Simulation summary

At the r2SCAN+rVV10 level, vacancy-compensated N-doped Hf₀.₅Zr₀.₅O₂ (monoclinic, P21/c) with 3.12% N on anion sites and 1.56% vacancies on O sites (clamped to the polar phase's (111) plane at 0% biaxial strain, in its own lowest orientation, one quasi-random Hf16Zr16O61N2 cell) (remark: the monoclinic phase is strongly distorted) shows an effective coordination number of N of 3.7 and a mean bond length of N of 2.137 Å.